DFT results

crystal  space group  case  method  remark  1/(e·abs(mean RH)) at 295 K [×10²² cm⁻³]  μH/λ at 295 K (mean free path λ in nm) [cm²/Vs]
Ge2Nb  P6222  r2SCAN-optimized geometry  LAK + Boltzmann transport with a constant mean free path  the same calculation in r2SCAN missed its lab check  2.70  1.26
Nb5Sb4  I4/m  r2SCAN-optimized geometry  LAK + Boltzmann transport with a constant mean free path  the same calculation in r2SCAN missed its lab check  1.08  2.26
Ge3IrSr  I4mm  r2SCAN-optimized geometry  r2SCAN + SOC + Boltzmann transport with a constant mean free path  the same calculation in r2SCAN missed its lab check; the mean Hall coefficient's sign depends on the scattering that is assumed  34.5  0.0904
Ir2Lu5  C2/c  r2SCAN-optimized geometry with lattice parameters b < c < a  HSE06 + Boltzmann transport with a constant mean free path  the same calculation in r2SCAN missed its lab check  0.897  2.03